Computed values

## MgAg2SiTe4 (I-42m), temperature: 600, bands: hse06, carriers: electrons, doping: 19
strained cells' stresses (r2SCAN+rVV10) results
input longitudinal modulus for the AMSET calculation: 64 GPa

## ZnCdSb4 (P212121)
strained cells' stresses (r2SCAN+rVV10) results
input longitudinal modulus for the AMSET calculation: 70 GPa

## TlInSe2 (R-3m)
strained cells' stresses (r2SCAN+rVV10) results
input longitudinal modulus for the AMSET calculation: 80 GPa

## BiAuK2 (Cmcm), temperature: 600, bands: hse06, carriers: electrons, doping: 19
strained cells' stresses (r2SCAN+rVV10) results
input longitudinal modulus for the AMSET calculation: 29 GPa